Simulation summary

extra Co atom in amorphous sp²-bonded BN, charge 0, mean over cells' lowest sites / HSE06 on r2SCAN geometries (remark: not checked against measurements; the glass is a bond-switching model; the glass settled further in some cells; charge or spin leaves the guest in some cells; an electronic state is unsure) / solution energy relative to a free Co atom -2.13 eV
α-cristobalite SiO$_{2}$(101) with 4.9 NH$_{2}$ per nm², etch step (*O)3Si(NH2) + HF(g) → (*O)2SiF(NH2) + *OH (HF breaking the Si-O back bond), 1.63 nm² cell / RPBE//r2SCAN+rVV10 (remark: r2SCAN+rVV10 missed its lab check on barriers; a higher saddle may lie on the way; the saddle covers only a later part of the step; the saddle covers only part of the step; the surface is metastable, as it has a lower form) / back-reaction barrier 0.49 eV